Simulation summary

Calculations on KCu4Sb2 (R-3m) with r2SCAN yield a magnetic moment of 0.00 μB per atom. With r2SCAN, we obtain for LaSmThAl6 (P6mm) a volume of 24.0 A^3/atom. Calculations on LaZn3P3 (P63/mmc) with r2SCAN+rVV10 yield a volume of 20.2 A^3/atom. Calculations on Na_Ca in rhombohedral Ca₄F₂S₃ (R3̄m, #166) with r2SCAN, against HSE06's band edges yield a donor ionization energy of 3.93 eV, a dopant's acceptor transition level relative to the VBM of 0.58 eV and a depth of the defect's deepest level from the nearer band edge of 0.58 eV. With r2SCAN, we obtain for orthorhombic Na₃S₄Sb (Cmc2₁, #36) an E_f of -0.94 eV per atom. With r2SCAN, we obtain for tetragonal Al₅Ga₂V₃Zn₂ (P4/mmm, #123) a calculated electronic band gap of 0.00 eV. Calculations on v_Al[0] in monoclinic Al₅B₁₁Be₄O₂₈ (P2, #3) with r2SCAN yield a vacancy-induced Δμ_tot of 3 μB. Calculations on Sc2Pt2In (P4/mbm) with r2SCAN yield a volume of 19.0 A^3/atom.